Simulation summary

* Al2PN [P4/mmm]: HSEsol calculated band gap 0.00 eV
* rhombohedral AlB3N4(11-20) [R3m, rhombohedral], 5.4 Å film: HSE12 calculated band gap 4.86 eV
* tetragonal AuLaO(1 0 1) [P4/nmm, tetragonal], 3.5 Å film: HSE12s calculated band gap 1.56 eV
* triclinic C3NH5Br [P-1, triclinic]: HISS calculated band gap 5.31 eV
* Ba2GeO4 [Ama2]: r²SCAN calculated band gap 4.26 eV
* CoPtGe, thin film exposing the (010) face, about 9 Å thick (on the ordered crystal's own axes), with Ni for the outermost Co: HSE06 calculated band gap 0.00 eV
* AgSn [I4/m], (100) surface, 10.6 Å film: GAM calculated band gap 0.00 eV
* tetragonal Pt2ZrSr(1 1 0) [P4/mmm, tetragonal], 12.0 Å film: HISS calculated band gap 0.00 eV
* V11Ir [Immm], (001) surface, 18.7 Å film: r2SCAN+SOC calculated band gap 0.00 eV
* orthorhombic Ga6CuPd5(0 1 0) [Cmmm, orthorhombic], 19.5 Å film: PBEsol calculated band gap 0.00 eV
* Ti6CoCu [I4/mmm], (100) surface, 4.2 Å film: HSE06 calculated band gap 0.00 eV
* monoclinic Sc4CNSeS [P2/m, monoclinic]: MGGAC calculated band gap 0.00 eV
* Cd3Hg2Se2Te3 [Cm]: HSE06 calculated band gap 0.71 eV
* perovskite CrInO3(1 0 0), 10.7 Å film: optB88-vdW (remark: not the ground state) calculated band gap 0.17 eV
* tetragonal ZnMg2N2(1 1 0) [I4/mmm, tetragonal], 13.3 Å film: HSE06 calculated band gap 1.80 eV
* tetragonal PbCa(1 1 0) [P4/mmm, tetragonal], 10.1 Å film: HSE06 calculated band gap 0.00 eV
* orthorhombic Al5AsTe2Se2 [Immm, orthorhombic]: HSE06 calculated band gap 0.00 eV
* In2AlSb3 [Cm], (010) surface, 8.6 Å film: HSE12s+SOC calculated band gap 0.00 eV
* YSiTe3 [P-31m]: HISS calculated band gap 1.78 eV
* orthorhombic ZnCaO2(0 0 1) [Pnma, orthorhombic], 10.7 Å film: HSE06 calculated band gap 3.43 eV
* tetragonal La4SrTe5(1 0 0) [I4/mmm, tetragonal], 6.8 Å film: HSE06 calculated band gap 0.00 eV
* tetragonal RhIr4Nb5(1 0 1) [P4/mmm, tetragonal], 11.2 Å film: SG4 calculated band gap 0.00 eV
* orthorhombic LuGaO3 [Cmcm, orthorhombic]: HSE06 calculated band gap 5.12 eV
* rhombohedral Ga3InPAs3 [R3m, rhombohedral]: AM05 (remark: doubtful: the gap is so narrow that the bands may be crossed or inverted) calculated band gap 0.11 eV
* rhombohedral Al4NiRh2Ir(10-10) [R-3m, rhombohedral], 6.0 Å film: PBEsol calculated band gap 0.00 eV
* orthorhombic GaPd2Sr2 [Immm, orthorhombic]: HSE06 calculated band gap 0.00 eV
* orthorhombic IrY2Si [Amm2, orthorhombic]: r2SCAN+D3(BJ)-ATM+SOC calculated band gap 0.00 eV
* monoclinic AlGaAsSb(0 1 0) [Cm, monoclinic], 13.3 Å film: HSE06 calculated band gap 0.00 eV
* tetragonal Rh2ZrHf3(1 1 0) [P4/mmm, tetragonal], 9.2 Å film: HSE06 calculated band gap 0.00 eV
* orthorhombic LiNa4I5 [Immm, orthorhombic]: HSE12 calculated band gap 5.00 eV
* tetragonal CoRu3V4(1 1 0) [P4/mmm, tetragonal], 4.2 Å film: PBEsol+DMFT calculated band gap 0.00 eV
* tetragonal Cu2SeTe [I-42d, tetragonal]: vdW-DF-cx calculated band gap 0.00 eV